1. SrCa3Ge2 (No. 26): HSE unit-cell edge length a 4.903 angstrom, b-axis lattice constant 9.117 angstrom, c 7.946 angstrom, mass density 3.302 g/cm³, average distance from each atom to its closest neighbor 3.077 angstrom, minimum interatomic distance 2.998 angstrom
2. Be2SSe (No. 115), As substituting for S, doped with 6.25% arsenic: r²SCAN unit-cell edge length a 3.563 angstrom, c 5.001 angstrom, average distance from the dopant site to its 4 nearest neighbors 2.242 angstrom, volumetric strain based on volume per atom 0.640 %
3. YRhPdIn (No. 216), Ir substituting for Rh, site fraction 1/8: r²SCAN unit-cell edge length a 6.681 angstrom, average distance from the dopant site to its 8 nearest neighbors 2.890 angstrom, volumetric strain based on volume per atom 0.068 %
4. Ti3ZnN (No. 63), C substituting for N, site fraction 1/6: r²SCAN unit-cell edge length a 3.069 angstrom, b-axis lattice constant 10.65 angstrom, c 8.313 angstrom, average distance from the dopant site to its 6 nearest neighbors 2.102 angstrom, volumetric strain based on volume per atom 0.638 %
5. HfGeO4 (No. 65): r²SCAN unit-cell edge length a 6.486 angstrom, b-axis lattice constant 6.623 angstrom, c 3.044 angstrom
6. Ag3VSSe3 (No. 160), Cl substituting for S, site fraction 1/4: r²SCAN unit-cell edge length a 8.567 angstrom, c 10.96 angstrom, average distance from the dopant site to its 4 nearest neighbors 2.701 angstrom, volumetric strain based on volume per atom 2.146 %
7. Pd3S (Cmcm), Cd substituting for Pd (10-fold site), 1 in 24: r²SCAN unit-cell edge length a 7.317 angstrom, b-axis lattice constant 5.384 angstrom, c 6.504 angstrom, average distance from the dopant site to its 2 nearest neighbors 2.594 angstrom, volumetric strain based on volume per atom 1.499 %
8. rhombohedral BaBiO3, Y substituting for Ba, site fraction 1/6: r²SCAN unit-cell edge length a 6.151 angstrom, c 15.23 angstrom, average distance from the dopant site to its 3 nearest neighbors 2.242 angstrom, volumetric strain based on volume per atom 0.027 %
9. PtCuO2 (No. 166): r²SCAN unit-cell edge length a 2.905 angstrom, c 18.11 angstrom, mass density 10.94 g/cm³, average distance from each atom to its closest neighbor 1.961 angstrom, average distance from Pt to its 2 nearest neighbors 1.952 angstrom
10. CsCuSe4 (No. 19): r²SCAN unit-cell edge length a 5.565 angstrom, b-axis lattice constant 9.161 angstrom, c 14.25 angstrom
11. Ba6Ga5N (No. 167), Sn substituting for Ga (4-fold site), site fraction 1/10: r²SCAN unit-cell edge length a 7.934 angstrom, c 42.26 angstrom, average distance from the dopant site to its 4 nearest neighbors 2.871 angstrom, volumetric strain based on volume per atom 1.405 %
12. Ba2InTe4 (No. 11): r²SCAN unit-cell edge length a 8.374 angstrom, b-axis lattice constant 6.836 angstrom, c 9.964 angstrom
13. Ta2Ru3Pd3 (No. 47), Ni substituting for Pd (next to 2 Pd, 6 Ru and 4 Ta), site fraction 1/12: r²SCAN unit-cell edge length a 3.883 angstrom, b-axis lattice constant 3.991 angstrom, c 7.565 angstrom, average distance from the dopant site to its 12 nearest neighbors 2.712 angstrom, volumetric strain based on volume per atom -0.774 %
14. La4YCu5 (No. 123), K substituting for La (14-fold site), doped with 12.5% potassium: r²SCAN unit-cell edge length a 3.627 angstrom, c 18.05 angstrom, average distance from the dopant site to its 14 nearest neighbors 3.437 angstrom, volumetric strain based on volume per atom 1.084 %
15. Au2C3S3 (No. 2): GGA-PBEsol unit-cell edge length a 4.345 angstrom, b-axis lattice constant 8.365 angstrom, c 8.937 angstrom, mass density 6.290 g/cm³, average distance from each atom to its closest neighbor 1.778 angstrom, average distance from S to the nearest atom 1.768 angstrom
16. Co2Si (Pnma), Ni substituting for Si, 1 in 8: r²SCAN unit-cell edge length a 4.833 angstrom, b-axis lattice constant 3.719 angstrom, c 7.027 angstrom, average distance from the dopant site to its 10 nearest neighbors 2.400 angstrom, volumetric strain based on volume per atom 0.840 %
17. MgCu2O4 (No. 74), N substituting for O (next to 2 Cu and 2 Mg), doped with 12.5% nitrogen: GGA-PBEsol unit-cell edge length a 5.833 angstrom, b-axis lattice constant 5.874 angstrom, c 8.231 angstrom, average distance from the dopant site to its 4 nearest neighbors 2.013 angstrom, volumetric strain based on volume per atom 1.175 %
18. Ga2AlAs3 (I-4m2), Si substituting for Ga, under -1.2% of biaxial strain in the (001) plane, 1 in 10: GGA-PBEsol unit-cell edge length a 3.963 angstrom, c 17.30 angstrom, average distance from the dopant site to its 4 nearest neighbors 2.392 angstrom, volumetric strain based on volume per atom -0.011 %
19. Ti3In (No. 223), Cd substituting for In, site fraction 1/8: r²SCAN unit-cell edge length a 5.228 angstrom, average distance from the dopant site to its 12 nearest neighbors 2.911 angstrom, volumetric strain based on volume per atom -0.305 %
20. CN (No. 58), Be substituting for N, doped with 12.5% beryllium: r²SCAN unit-cell edge length a 3.826 angstrom, b-axis lattice constant 5.407 angstrom, c 2.422 angstrom, average distance from the dopant site to its 3 nearest neighbors 1.697 angstrom, volumetric strain based on volume per atom 1.703 %
21. Hf4FeSi (P4/mcc): r²SCAN unit-cell edge length a 6.368 angstrom, c 5.487 angstrom, mass density 11.91 g/cm³, average distance from each atom to its closest neighbor 2.659 angstrom, minimum interatomic distance 2.642 angstrom
22. Ta2NiAl3 (No. 166), Si substituting for Al, site fraction 1/12: r²SCAN unit-cell edge length a 5.062 angstrom, c 11.73 angstrom, average distance from the dopant site to its 6 nearest neighbors 2.481 angstrom, volumetric strain based on volume per atom -1.002 %
23. Zr5CoSb3 (No. 193): r²SCAN unit-cell edge length a 8.626 angstrom, c 5.774 angstrom
24. Na2ZrTeO6 (No. 148), vanadium substituting for Zr, site fraction 1/4: r²SCAN unit-cell edge length a 5.470 angstrom, c 13.50 angstrom, average distance from the dopant site to its 6 nearest neighbors 1.968 angstrom, volumetric strain based on volume per atom -2.669 %